Within MS-B86bl, Hg₃MgS₂Se₂ in R3m, #160 is found to have a R(589 nm) of 25.75 %, a RI at 589 nm of 2.897, a k (589 nm) of 0.649, a RI at 193 nm of 2.314 and a k (193 nm) of 1.549.
TlRbLi2Te2 in P4mm (on the lattice of CsRbLi2Te2) was studied in MACE-MPA-0 (machine-learned potential), where its incompressibility equals 10 GPa.